Computed values

Crystal, System, Method, Remark, "Lowest single-hop barrier, charge +1, proton hopping to another O [eV]"
H interstitial defect in a low-density amorphous InGaZnO4 network (5.53 g cm⁻³), avg. over sites, r2SCAN meta-GGA, a learned potential made the glass; not checked against measurements, 0.67